First-principles data

Crystal; Symmetry; Case; Method; Remark; Result
a-HfO2 with a surface OH coverage of 6.7 per nm²; -; "reaction O-[C4H12NSi]* + HfCp2Cl2 → O-Hf(C5H5)2Cl* + [C4H12NSi]Cl (HfCp2Cl2 = dichlorobis(cyclopentadienyl)hafnium) at a full inhibitor layer of bis(dimethylamino)dimethylsilane (bound by SiMe2(NMe2)2 + H* → SiC4H12N* + C2H7N; 1.7 per nm²), 1.19 nm² periodic slab, gas held at 10 Pa"; transition-state theory on r²SCAN+rVV10; "not checked against measurements; from a constrained structure, not a true saddle; one patch of a glass that a learned potential made; the final products' energy is unknown; with estimated vibrations"; "log₁₀ of the net reaction rate per surface site (s⁻¹) at 150 °C, side reactions ignored -38.5; log₁₀ of the net reaction rate per surface site (s⁻¹) at 250 °C, side reactions ignored -31.2; log₁₀ of the net reaction rate per surface site (s⁻¹) at 350 °C, side reactions ignored -26.2"
SiH3N(CH3)2(ads) → SiH2N(CH3)2(ads) + H(ads) on Si-terminated RhSi(011) (MnP type, axes b < a < c); -; -; harmonic transition-state theory on r²SCAN+rVV10//rev-vdW-DF2; "the same calculation in rev-vdW-DF2 missed its lab check on barriers; it probably has a faster way to split"; "log10 of the forward rate coefficient in s⁻¹ at 200 °C 12.6; log10 of the forward rate coefficient in s⁻¹ at 300 °C 12.7; log10 of the forward rate coefficient in s⁻¹ at 400 °C 12.8; lg(k_rev/s⁻¹) at 300 °C, site-normalised, unit coverages 4.5; log10 of the reactive sticking coefficient at 300 °C 0.0"
diamond-cubic Ge; Fd-3m; B on Ge's site next to a vacancy of Ge, at the measured lattice, charge 0, spin 1/2, about Cs symmetry, nucleus: Ge with 4 Ge at 2.44 to 2.47 Å, 4.11 Å from the atom with the most spin, mean of 2 alike; DFT-HSE06; sensitive to the k-mesh; "N↑ − N↓ in the atom's Voronoi cell 0.037 electrons; Ns↑ − Ns↓ in the atom's PAW sphere 0.004 electrons; local p-channel spin population (PAW-sphere projection) 0.018 electrons; atomic d spin population ρd (PAW sphere) 0.001 electrons"
fcc Al symmetric tilt Σ5 (310)/[001] GB with Cu solute; -; Al-site substitution, d = 1.3 Å from the GB plane, GB area per solute 1.01 nm²; DFT-r2SCAN; this method missed its lab check; ΔE_seg (bulk Al substitutional reference, negative = exothermic segregation) -0.27 eV
ZrO2 (polar orthorhombic Pca2₁) doped with Ca on 3.12% of the cation sublattice and charge-balanced by vacancies on 1.56% of O sites; -; ε_biax = -3%, (111) film, one Zr31CaO63 SQS, monodomain, axes: 1 long, 3 along P (P = 0 in fluorite); DFT-PBEsol; not checked against measurements; "piezoelectric modulus e33 -2.71 C m⁻²; piezoelectric modulus e31 -0.65 C m⁻²; piezoelectric modulus e32 -2.40 C m⁻²; piezoelectric modulus e15 -0.06 C m⁻²; piezoelectric modulus e24 0.83 C m⁻²"
gas-phase dissociative electron attachment e⁻ + Hdmap → CH2NMe2⁻ + CH3CHOH; -; parent molecule: 1-dimethylamino-2-propanol; B2GP-PLYP-D3(BJ)//ωB97X-D3(BJ); not checked against measurements; Eth (thermochemical, 0 K) 3.63 eV
Si–Si oxidation in Si(OH)3–SiH3 (Si cluster model) by CH3COOOH(aq); -; multistep oxidation in 1 M etchant with 3 extra explicit solvent waters; LC-ωPBE-D3(BJ)/SMD//B3LYP-D4; this method missed its lab check; "ΔG‡ at 25 °C (maximum rise in G from the reactants or any prior minimum) 92.2 kJ/mol; log10 of the pseudo-first-order Eyring rate constant per bond in s⁻¹ at 25 °C and 1 mol/L etchant -3.4"
Ge-H scission by F⁻(aq) (SiGe model cluster: GeH(SiH3)F-H); -; 3 added explicit waters, c(etchant) = 1 mol/L, along the associative path; ωB97M-V/C-PCM//B3LYP-D4; "this method missed its lab check; the change with temperature is unreliable; ωB97M-V's barriers for Ge and SiGe are far above those from measured etch rates"; log10 of the pseudo-first-order Eyring rate constant per bond in s⁻¹ at 80 °C and 1 mol/L etchant -9.5
clean ruthenium (0001) surface; -; full inhibitor layer of 1,3-dimethylimidazol-2-ylidene (bound by IMe → C5H7N2* + ½ H2), 1.57 nm² slab cell, inhibitor loading 3.8 molecules/nm²; RPBE//r²SCAN+rVV10; r2SCAN+rVV10 missed its lab check on layers' densities and losses; "mean reaction energy per molecule 0.05 eV; ΔE for re-adding the most weakly bound molecule to the layer 2.12 eV"
GaN; -; Al at an interstitial site, charge state +3, free-carrier scattering neglected, defect concentration 1 × 10²⁰ cm⁻³, T = 300 K, RTA; r²SCAN + T-matrix and Boltzmann transport; "this method missed its lab check on dopants that give free carriers; the defect's scattering is probably a little low"; "phonon frequency at 50% cumulative lattice thermal conductivity 1.5 THz; MFP below which phonons contribute 50% of the lattice thermal conductivity 1100 nm"
gas-phase reaction ReF6 + NH3 → ReF5(NH2) + HF; -; -; ωB97M(2)//PBE0-D3(BJ); "not checked against measurements; spin-orbit coupling is treated only roughly; the barrier from the reactants' complex may be much higher"; ΔH‡ (298 K), one step, relative to separated reactants 67.4 kJ/mol
gas-phase reaction Se(OiPr)2 + H2O → Se(OH)(OiPr) + iPrOH; -; -; PBE0-D3(BJ); -; "absolute value of the TS imaginary frequency 112 1/cm; TS O-H bond distance (cleaving bond) 1.709 Å; TS Se-O bond distance (cleaving bond) 2.202 Å; O···H separation in the TS structure for the nascent bond 0.985 Å; Se···O separation in the TS structure for the nascent bond 1.978 Å"
non-crystalline Si3N4 with 4.3 surface NH2 and 4.3 surface NH per square nanometer; -; "(1-ethyl-1,4-cyclohexadiene)(ethylbenzene)ruthenium adsorbed on a full inhibitor layer of acetic acid (bound by AcOH + NH2* → C2H3O2* + NH3; 4.3 per nm²), less one molecule per cell,, 1.16 nm² periodic slab model"; transition-state theory on r²SCAN+rVV10; "not checked against measurements; crowded by its periodic images; one patch of a glass that a learned potential made; the slab has a lower form; with estimated vibrations"; "Arrhenius activation energy Ea,des for desorption of the intact molecule, T = 250 °C 0.91 eV; log10 of the attempt frequency for molecular desorption in s⁻¹ at 250 °C 19.1; decadic logarithm of the molecular desorption rate constant in s⁻¹ at 150 °C 8.2; decadic logarithm of the molecular desorption rate constant in s⁻¹ at 250 °C 10.3; decadic logarithm of the molecular desorption rate constant in s⁻¹ at 350 °C 11.7"
the reaction Si2H6* → SiH3SiH2* + H* on Rh(111) precovered with 4.0 Cl per nm²; -; 1.01 nm² cell; optB88-vdW//rev-vdW-DF2; "the same calculation in rev-vdW-DF2 missed its lab check on clean surfaces' barriers; a bond is so stretched that an adsorbate may be little more than its pieces; an adsorbed state may be short-lived; the saddle is mainly another motion than the bond's breaking"; reverse reaction barrier with respect to separately adsorbed products 2.77 eV
gas-phase dissociation ZnH(tBu)⁺ → Zn(tBu)⁺ + H; -; -; ωB97M-V//ωB97X-D3(BJ); not checked against measurements; ΔE of dissociation at 0 K 1.84 eV
indium zinc oxide (amorphous, 1 In per 2 Zn); -; "In atom (neighbours O at 2.03, 2.08, 2.13 and 2.14 Å; nearest metal Zn at 2.94 Å; 2.15 Å from the defect) at an O vacancy (charge +2; the missing O was bonded to 4 In; nearest metals In at 2.1 Å, In at 2.2 Å, In at 2.4 Å, In at 2.8 Å and Zn at 3.0 Å)"; DFT-r2SCAN; "such values missed their lab check, which had only other elements; a learned potential made the glass; includes a lasting rearrangement of the glass; the sign means little, as η is near 1"; "¹¹⁵In C_Q -193 MHz; quadrupolar asymmetry 0.89"